First-principles data

Meep, on r2SCAN gives Pr2InN (space group Cmcm) a wire-grid extinction ratio (ER) at λ = 193 nm of 13.9 dB and a wire-grid transmission for the passed polarisation at 193 nm of 25 %.